titanium arsenide (TiAs) (P6̄m2, #187); LDA (VWN); density of states within about 0.2 eV of the Fermi energy: 1.151 states/eV per atom; average v_F: 2.093 10⁵ m/s; spin polarisation in the vicinity of the Fermi level: -6.27 %; maximum spin magnetic moment on a single atom: 0.347 μ_B
Nb₃Al₅ (Pmmm, #47); HSE03; density of states within about 0.2 eV of the Fermi energy: 0.442 states/eV per atom
LaNi₃Cu₂ (P6/mmm, #191), -1.2% biaxial strain in the (0001) plane; optB88-vdW; density of states within about 0.2 eV of the Fermi energy: 0.590 states/eV per atom; E(ε) − E(0): 3.169 meV per atom; mean in-plane stress (negative in compression): -2.912 GPa
Ti₃Ru₄Ta (Pmmm, #47); HSE06; density of states within about 0.2 eV of the Fermi energy: 0.200 states/eV per atom
HfNbWC₂ (R3m, #160); LDA; density of states within about 0.2 eV of the Fermi energy: 0.300 states/eV per atom
Zn₂CuAl (Cmmm, #65); HSE06; density of states within about 0.2 eV of the Fermi energy: 0.209 states/eV per atom; average v_F: 11.84 10⁵ m/s
InAu₂Sb (R3̄m, #166), +0.8% uniaxial strain along [1-100]; mBEEF; density of states within about 0.2 eV of the Fermi energy: 0.428 states/eV per atom; average v_F: 11.29 10⁵ m/s; E(ε) − E(0): 0.094 meV per atom; uniaxial stress (+ tensile, − compressive): 0.250 GPa
VWTi₂Si₄ (Pmm2, #25); PBEsol; density of states within about 0.2 eV of the Fermi energy: 0.557 states/eV per atom; G_Hill: 51.63 GPa; isotropic Young's modulus in the Voigt–Reuss–Hill (VRH) scheme: 141.0 GPa; isotropic Poisson ratio (VRH): 0.365; isotropic aggregate V_P: 6.106 km s⁻¹; polycrystalline shear wave velocity: 2.814 km s⁻¹